RPBE ΔSCF on r2SCAN+rVV10 geometries predicts that a surface Ru atom (bonded to 6 Al and 4 Ru, and to 2 C and Co of the adsorbate; 0.3 Å above the adsorbate-free surface's top heavy atom) beside reacted CoCp2 (split into C10H8Co (on Ru) and 2 × H (on Ru)) on clean (110) surface of RuAl (surface coverage 1.00 nm⁻²) (remark: its lab check passed, but had no case like this; other products may be lower) has a Ru 3d5/2 binding energy shift relative to the substrate peak of 0.46 eV.